We ran rev-vdW-DF2 on the band of the Hf-N stretch of NH2 bonded to two Hf (one mode per cell) at the reacting site after the step N-H* + MoO2Cl2 → N-MoO2Cl* + HCl on aminated monoclinic HfO2(001) with 3.8 bridging NH2 and 3.8 bridging OH per nm² (1.1 nm² supercell) (remark: the product may have lower forms) and found that its average bond length for the stretching mode is 2.192 angstrom.

When a Pca21 HfO2(001) capacitor with LaO-terminated LaNiO3(001) electrodes under short-circuit boundary conditions (cation-plane thickness 8, cubic LaNiO3 perovskite electrodes strained to the film, idealized abrupt single-domain model, P measured from cubic fluorite) is calculated with LDA on r2SCAN+rVV10 geometries (remark: not checked against measurements; the electrode is strained by up to 6.6%; an electrode reconstructed), the E_z in the film (+z along the out-of-plane polarization) is -1.9 MV/cm.

When the reaction Sc* + 3 F* + 2 NMe3(g) → Sc vacancy + ScF3(NMe3)2(g) at a top Sc atom (originally bonded to 5 F) on fivefold site on the (100) surface of ScF3 (surface unit cell of 1.62 nm²) is calculated with ωB97M-V//r2SCAN+rVV10 (remark: not checked against measurements; includes a rearrangement of the surface; the vacancy's form may be peculiar to r2SCAN+rVV10), the overall reaction energy per removed atom is 2.52 eV.

We ran PW6B95-D3(BJ)//ωB97X-D3(BJ) on the insertion reaction Si(CH3)4 + GeH2 → CH3GeH2Si(CH3)2CH3 in the gas phase and found that its enthalpy change of the reaction at 298 K is -149.4 kJ mol⁻¹.

When Au migration by the interstitial mechanism in NbSi2 (space group P6222) is calculated with r2SCAN, the transition-state gold magnetic moment is 0 Bohr magnetons, the relaxation volume at the saddle point is 22.5 Å³, the minimum Au-Si distance at the transition state is 2.55 angstrom and the minimum Au-Nb distance at the transition state is 2.74 angstrom.

We ran r2SCAN on HSE06 geometries on a nearest-neighbor Be_B–Mg_B pair in cubic boron nitride (charge -1, spin 1/2, about Cs symmetry, nucleus: Be with 4 N at 1.64 to 1.67 Å, part of the defect, 1.64 Å from the atom with the most spin) and found that its isotropic hyperfine coupling constant for ⁹Be is 5.22 MHz, its ⁹Be anisotropic hyperfine parameter b (A∥ = a + 2b) is -0.79 MHz, its e²qQ/h (⁹Be) is 0.58 MHz and its spin-up minus spin-down electron count in the atom's Voronoi cell is 0.002 electrons.

We ran HSE06 on r2SCAN geometries on a Zn atom (bonded to 4 O; 2.64 Å from the defect) at interstitial H (charge -1; as a hydroxyl; nearest metals Zn at 2.5 Å, Zn at 2.6 Å, Zn at 2.7 Å, Zn at 2.7 Å and Zn at 2.8 Å) in amorphous In-Zn oxide (In:Zn = 1:3) (remark: such values missed their lab check; a learned potential made the glass; it may ionize in a larger cell; metals trap two of the electrons, and in HSE06 such forms are almost never as stable as charge +1; includes a lasting rearrangement of the glass) and found that its ⁶⁷Zn NQCC (C_Q) is 15.0 MHz.

We ran r2SCAN+rVV10//rev-vdW-DF2 on the reaction MoO2F2* → MoOF2* + O* on Mo(110) precovered with 3.6 C2H5 per nm² (1.12 nm² cell) (remark: the same calculation in rev-vdW-DF2 missed its lab check on clean surfaces' barriers; the layer rearranges into a higher form than its reference, and a lower one may exist) and found that its activation energy from the adsorbed reactant is 0.27 eV and its apparent activation barrier, referenced to the gas-phase reactant is -4.18 eV.

We ran r2SCAN on a free-standing [110] NW (diameter 1.57 nm) of TaP (tantalum monophosphide) (space group I4_1md) (58-atom Ta29P29 repeat unit) and found that its proportion of bulk bonds up to 3.03 Å long missing from the unrelaxed as-cut structure is 14 % and its proportion of under-coordinated atoms in the unrelaxed, as-cut geometry is 45 %.

We ran r2SCAN on an ordered alloy with Mn on 1 of 16 Cu sites in Cu (space group Fm-3m) (neutral Cu15Mn cell of symmetry Im-3m, in tension along [110], other stresses relaxed) and found that its total magnetic moment of the 16-atom cell at a tensile strain of 7.5% is 4.35 Bohr magnetons, its total magnetic moment of the 16-atom cell at a tensile strain of 8.1% is 4.36 Bohr magnetons, its total magnetic moment of the 16-atom cell at a tensile strain of 8.8% is 4.36 Bohr magnetons and its total magnetic moment of the 16-atom cell at a tensile strain of 10% is 4.36 Bohr magnetons.

When an O atom (neighbours In at 2.12 Å (which has 5 O), In at 2.21 Å (5 O), In at 2.21 Å (6 O), In at 2.23 Å (6 O); 2.67 Å from the defect) at an O vacancy (charge 0; the missing O was bonded to 4 In; nearest metals In at 1.8 Å, In at 2.0 Å, In at 2.4 Å, In at 2.6 Å and In at 3.3 Å) in amorphous In-Ga-O with In:Ga = 3:1 (smeared by 1 eV, energy axis anchored to the peak position measured for ZnO) is calculated with LAK with a full core hole on r2SCAN geometries (remark: not checked against measurements; a learned potential made the glass; it may ionize in a larger cell), the absolute height of the 1st of 2 peaks in the oxygen K-edge absorption spectrum is 1.07 Mb and the O K-edge absorption cross section at the 2nd of 2 peaks is 0.83 Mb.

We ran r2SCAN on InGaZnO4 (R3m) containing 1.4×10²¹ cm⁻³ of Ce_Zn defects (11.1% of Zn sites) (layered Ga/Zn ordering, periodically repeated neutral impurities, r2SCAN lattice of the pure host crystal, spin-orbit coupling not included) (remark: not checked against measurements) and found that its mean energy of the second-lowest majority-spin Ce f level in the conduction band (above the valence band edge) is 4.56 eV, its bottom of the second-lowest majority-spin Ce f level in the conduction band (above the valence band edge) is 3.94 eV, its top of the second-lowest majority-spin Ce f level in the conduction band (above the valence band edge) is 5.01 eV, its filling of the second-lowest majority-spin Ce f level in the conduction band is 0.0 % and its share on Ce of the second-lowest majority-spin Ce f level in the conduction band is 84 %.

We ran HISS + transition-state theory with a kT/h prefactor on an As dangling bond (backed by one Al, one Ga and one In) near the interface of Al2O3 on As-terminated In0.5Ga0.5As(001) (1.1 Å into the In0.5Ga0.5As from interface 1, the upper As-terminated (001) face of In0.5Ga0.5As against Al2O3, total charge 0, reaction: As-H + H2O → As-OH + H2) (remark: one path at one site in one model; an end point may not be fully relaxed; may include a change elsewhere in the stack; more than one step, with one saddle converged; not checked against measurements) and found that its decadic logarithm of the forward rate constant in 1/s, corrected for zero-point energy, at 125 °C is -10.2 and its decadic logarithm of the forward rate constant in 1/s, corrected for zero-point energy, at 400 °C is -0.5.

When a nearest-neighbor Al_Sn–Ta_Sn pair in rutile tin(IV) oxide (charge +1, spin 1/2, about Cs symmetry, nucleus: Ta with 6 O at 1.92 to 2.06 Å, part of the defect, 4.7 Å from the atom with the most spin) is calculated with DD-PBE0 on HSE06 geometries, the spin-up minus spin-down electron count in the atom's Voronoi cell is 0.000 electrons.

We ran r2SCAN+rVV10 on the reaction HI(g) → I(surface) + 1/2 H2(g) on I adsorbed on clean InP(110), coverage 1.4 nm⁻² (surface unit cell of 1.47 nm²) (remark: this method missed its lab check on metals) and found that its mean differential reaction energy over the range from zero to this coverage is -1.15 eV.

When gaseous PHBr2 (name: dibromophosphine) is calculated with G0W0@ωB97X-D3(BJ)//ωB97X-D3(BJ), the electron binding energy of occupied level 1, numbered downward from the highest with degenerate levels taken together is 9.9 eV, the electron binding energy of occupied level 2, numbered downward from the highest with degenerate levels taken together is 10.8 eV, the electron binding energy of occupied level 3, numbered downward from the highest with degenerate levels taken together is 11.3 eV, the electron binding energy of occupied level 4, numbered downward from the highest with degenerate levels taken together is 12.7 eV, the electron binding energy of occupied level 5, numbered downward from the highest with degenerate levels taken together is 13.8 eV and the electron binding energy of occupied level 6, numbered downward from the highest with degenerate levels taken together is 14.6 eV.

We ran r2SCAN on the point defect Cr_Pb in ordered PbZr0.5Ti0.5O3 (space group R3m) (site 3a, first coordination shell 9 × O, average site–O distance 2.77 Å) and found that its minimum Cr–O interatomic distance in charge state +4 is 1.55 angstrom, its magnitude of the Cr displacement from its lattice site for defect charge +4 is 1.11 angstrom, its minimum Cr–O interatomic distance in charge state +3 is 1.55 angstrom, its magnitude of the Cr displacement from its lattice site for defect charge +3 is 1.05 angstrom, its minimum Cr–O interatomic distance in charge state +1 is 1.86 angstrom and its magnitude of the Cr displacement from its lattice site for defect charge +1 is 0.89 angstrom.

When the point defect C_Al in wurtzite aluminium nitride (space group P6_3mc) (total magnetic moment 0 μB for q = -1 and 1 μB for q = -2, metastable configuration at q = -1) is calculated with DD-r2SCAN (remark: it has rearranged away from the named sites; one charge is never the lowest (negative U)), the configuration-coordinate difference ΔQ between the q = -1 and q = -2 equilibrium geometries is 4.74 amu^½ Å and the ΔR_max between charge states -1 and -2 is 0.91 angstrom.

We ran r2SCAN on a nearest-neighbor N_O–Zr_La pair in hexagonal lanthanum sesquioxide (charge state 0, at the O site coordinated by 4 La at 2.37–2.45 Å) (remark: such values missed their lab check, which had only other elements) and found that its initial-state La 3d BE shift vs. the perfect crystal (avg. of 3 atoms, 2.8 Å from defect center) is -0.07 eV, its initial-state La 3d BE shift vs. the perfect crystal (avg. of 2 atoms, 4.2 Å from defect center) is 0.09 eV and its ΔE_B(La 3d) w.r.t. perfect bulk (initial-state approx., 1 atom, 4.6 Å from defect center) is 0.05 eV.

We ran r2SCAN on an O atom (bonded to 2 Ga and 1 Zn; 2.78 Å from the defect) at an O vacancy holding two H (charge 0; as two H on metals; the missing O was bonded to 2 Ga and 1 Zn; nearest metals Ga at 1.8 Å, Ga at 1.9 Å, Zn at 2.4 Å, Zn at 2.6 Å and Ga at 3.4 Å) in amorphous Ga-Zn-O with Ga:Zn = 1:1 (remark: such values missed their lab check; a learned potential made the glass; includes a lasting rearrangement of the glass) and found that its C_Q (e²qQ/h) of ¹⁷O is 3.91 MHz and its EFG asymmetry parameter η is 0.57.

We ran HSE06 on r2SCAN+rVV10 geometries on ZrO2:Ho (6.25 cat%) in the monoclinic P21/c phase with compensating V_O on 1.56% of sites (fully relaxed Zr30Ho2O63 supercell, one special quasi-random structure) (remark: not checked against measurements; 4f levels left out) and found that its highest occupied level relative to that of the polar Pca2_1 phase, aligned at the anions is 0.03 eV and its ΔE_C relative to the polar Pca21 phase (aligned at the anions) is 0.31 eV.

We ran RPBE//rev-vdW-DF2 on the reaction Co(iPr-dad)2* → Co(iPr-dad)* + iPr-dad* on Si-terminated CoSi2(111) precovered with 2.0 N(CH3)2 per nm² (1.49 nm² cell, iPr-dad: 1,4-diisopropyl-1,4-diazabutadiene) (remark: the barrier may be too high, as the path starts above the reactants' lowest state; DFT didn't follow the whole path; the reactant is unbound in this method, so this means little) and found that its activation energy from the adsorbed reactant is 3.54 eV.

We ran optB88-vdW//rev-vdW-DF2 on the reaction Ti(CH3CH(CH2)O)(CH3CH(CH3)O)3* → Ti(CH3CH(CH3)O)3* + CH3CH(CH2)O* on Si/Ti-terminated C54-TiSi2(131) (axes a < b < c) (remark: the same calculation in rev-vdW-DF2 missed its lab check; the saddle has no imaginary mode on a rigid slab) and found that its activation energy from the adsorbed reactant is 0.06 eV.

When the aqueous conversion of [ReO3(H2PO4)(H2O)2] (distorted octahedral, singlet, ligand bound by 1 phosphoryl O, protonated at phosphoryl O ×2) to [ReO3(H3PO4)(OH)] (trigonal bipyramidal, singlet, ligand bound by 1 phosphoryl O, protonated at phosphoryl O ×3) (balanced by liquid water; ligand, in any protonation state: phosphate) is calculated with ωB97M-V/SMD//B3LYP-D4 with no outer waters (remark: not checked against measurements), the ΔG° at 25 °C is -5.6 kJ mol⁻¹.

When a C atom (in CH4GaO; bonded to 3 H and Ga) of the adsorbed product of the step O-GaMe2* + H2O → O-GaMe(OH)* + CH4 (earlier: GaMe3 binds at O-H and loses Me as CH4) on hydroxylated β-Ga2O3(010), with 5.8 terminal OH and 5.8 bridging OH per nm² (coverage 0.73 per nm²) is calculated with PBEsol ΔSCF on r2SCAN+rVV10 geometries (remark: not checked against measurements; the product may have lower forms), the C 1s core-electron binding energy shift (ΔCEBE) from C attached to 3 H and one Ga in gaseous Me3Ga is -0.20 eV.

We ran BEEF-vdW on rescaled rev-vdW-DF2 geometries on hydrogen in-diffusion at the ferromagnetic cobalt(0001) surface (adsorbed hydrogen at 14.7 atoms per nm² (7 per cell), only the most loosely bound atom leaving the adlayer, from its most favorable surface site to its most favorable site at most 2.15 Å below the surface) (remark: not checked against measurements; the saddle leads to a state with another adatom moved) and found that its overall activation energy (no ZPE) is 0.75 eV.

We ran HSE06 on a nearest-neighbor Al_Zr–Ga_Zr pair in monoclinic zirconium(IV) oxide (charge -1, spin 1/2, about C1 symmetry, nucleus: Al with 6 O at 1.88 to 2.04 Å, part of the defect, 1.94 Å from the atom with the most spin) (remark: this charge is never the stable one) and found that its e²qQ/h of ²⁷Al is 3.88 MHz, its EFG asymmetry parameter η is 0.51, its spin-up minus spin-down electron count in the atom's Voronoi cell is -0.008 electrons, its N_s↑ − N_s↓ in the atom's PAW sphere is -0.003 electrons, its site-projected net spin of p character (PAW sphere) is -0.004 electrons and its d-orbital spin population in the atom's PAW sphere is -0.001 electrons.

When the homogeneous gas-phase protolytic reaction between W(CH3O)F5 and CH3OH producing W(CH3O)2F4 and HF is calculated with transition-state theory with Eckart tunneling on PW6B95-D3(BJ)//ωB97X-D3(BJ) (remark: the same calculation in ωB97M-V missed its lab check on rates), the common logarithm of the high-pressure limiting rate coefficient in cm³ molecule⁻¹ s⁻¹ at 100 °C is -23.3, the common logarithm of the high-pressure limiting rate coefficient in cm³ molecule⁻¹ s⁻¹ at 200 °C is -21.6, the common logarithm of the high-pressure limiting rate coefficient in cm³ molecule⁻¹ s⁻¹ at 300 °C is -20.5 and the common logarithm of the high-pressure limiting rate coefficient in cm³ molecule⁻¹ s⁻¹ at 400 °C is -19.7.

When the bound I–vacancy pair, with the vacancy on the Si site, in NiSi (nickel monosilicide) (space group Pnma) (I adjacent to 6 Ni and 3 Si) is calculated with RPBE on rescaled r2SCAN geometries (remark: not checked against measurements; the lowest interstitial has a host atom off its site, which may take a high barrier to reach; the small cell strains the interstitial, raising its energy), the ZPE-uncorrected E_bind(I_i–vacancy) with attraction taken as positive is 3.95 eV and the I–vacancy binding energy (relative to interstitial I, positive for attraction, with r2SCAN ZPE correction) is 3.95 eV.

When diffusion of the pair of substitutional Cu and a vacancy on Al sites along the coincidence interface of Al3Sc(111) with Ta-terminated WC-type TaN(0001) (1:4 lattice match, 0° rotation, strains of -1.6% and -1.6% in TaN) is calculated with PBEsol (remark: the same calculation in r2SCAN missed its lab check; an idealized interface), the segregation energy relative to the same defect in bulk Al3Sc (negative = favourable) is 0.62 eV.

We ran HSE06-D3(BJ)//r2SCAN+rVV10 on the reaction In(CH3)2* → InCH3* + CH3* (decomposition of an adsorbed fragment; the group's CH3 moves to a surface Ge atom that is three or more bonds from its site, and its In atom bonds to a surface Ge atom that is two bonds from its site) at the two atoms of one dimer (Ge-In(CH3)2 and Ge-CH3) on otherwise clean 1 ML Ge/Si(001)-(2×1) (surface cell area 2.36 nm²) (remark: not checked against measurements) and found that its E_rxn to the product, at the best site located is -1.13 eV.

We ran r2SCAN+rVV10 on Au_6/F-TiN(111) (full F layer on the next N sites) (unreacted with the surface) (remark: this method missed its lab check; a larger cell may hold a lower, longer shape; an idealized termination) and found that its energy change on going from the flat-lying to the heaped or upright form is 0.30 eV.